Computed values

PBE predicts that La2Be3P4 (space group No. 187) has a bulk modulus of 67 GPa. SevenNet-l3i5 (machine-learned potential) predicts that ScGaO3 (space group P63cm) has a bulk modulus of 176 GPa. LDA gives RuSnSe4 (space group No. 65) (remark: doubtful: it includes the strain energy of another functional's geometry) a formation energy of -0.03 eV per atom. HSE03 predicts that an isolated sheet of Sn2Ge2SeTe3 (isotropic in-plane strain of +1.6%) (remark: doubtful) has an ionization potential of 4.28 eV. PET-OMat-S+D3(BJ) (machine-learned potential) predicts that InAlP2 (space group P-4m2) (+1.6% uniaxial strain along [001]) has an energy relative to the unstrained cell of 1.175 meV/atom and a uniaxial stress, positive in tension of 1.068 GPa. optB88-vdW predicts that MoW3S2Se6 (space group No. 156) (-2.4% uniaxial deformation along [11-20]) has a computed band gap of 0.64 eV. r²SCAN gives Ni2CoFe (space group No. 47) a net magnetic moment of 1.53 μB per atom. PBE gives ZrMoGeSi3 (space group Amm2) (-2.25% uniaxial strain along [100], other dimensions held) a density of states within about 0.2 eV of the Fermi level of 0.389 states/eV per atom. PBE gives Li2Fe3TeO8 (space group P63mc) (at 1.5 GPa) a density of states within about 0.4 eV of the Fermi level of 0.534 states/eV per atom, a spin polarisation near the Fermi level of -32.99 % and a largest spin moment on one atom of 3.675 μB. PBE predicts that La2CoZrO6 (space group Fm-3m) (remark: not the ground state; doubtful: the run may have ended in a false, metastable or unconverged electronic or spin state) has a volume of 13.2 Å³ per atom. HSE06@PBE predicts that hexagonal La2O2S (space group P-3m1) (+6.75% shear strain between [11-20] and [1-100]) has a computed band gap of 4.30 eV. rVV10 gives Ga4TeSe3 (space group No. 156) (+2.25% uniaxial deformation along [11-20]) a volume of 27.5 Å³ per atom.